Compound  Symmetry  Theory  Formation energy [eV per atom]
Mo2YKO8  No. 164  r²SCAN  -2.60
SnNi2Mg2  No. 15  r²SCAN  -0.18
C11H10N2O2  No. 4  r2SCAN+rVV10  -0.21
Ba2GaGeTe5  Cmc21  r2SCAN+rVV10  -1.03